1. Gd2Mo4O15 (space group #2): DFT-r2SCAN shear elastic modulus 33 GPa, Young's modulus E 84 GPa
2. BaV2O6 (space group #21): r²SCAN+rVV10 shear elastic modulus 26 GPa, Young's modulus E 68 GPa
3. SrBiVO5 (space group #61): r²SCAN+U shear elastic modulus 33 GPa, Young's modulus E 85 GPa
4. Rb2Bi4Se7 (space group #11): DFT-r2SCAN shear elastic modulus 16 GPa, Young's modulus E 41 GPa